Computed values

[r2SCAN meta-GGA] rubidium copper vanadium sulfide (Rb2CuVS4) (space group #70): mass density = 3.19 g/cm^3, E_compound − E_competing phases = -24 meV/atom, E_coh = 3.95 eV per atom
[r²SCAN+U] MnZr2Cl6 (space group P-3m1): mass density = 3.44 g/cm^3
[DFT (PBE)] Li2ZrN2 (space group P-3m1): mass density = 4.32 g/cm^3, E_coh = 5.13 eV per atom
[DFT (PBE)] ZrPd2 (space group P3112), no spin: mass density = 9.74 g/cm^3, E_coh = 5.27 eV per atom, DOS at E_F = 0.55 per eV per atom